Computed values

compound & space group & functional & average Bader charge of Pd [e] & average Bader charge of Cu [e] & average Bader charge of Au [e] \\
\hline
Pd3Cu2Au7 & Fmmm & DFT (r2SCAN) & 0.03 & 0.41 & -0.13 \\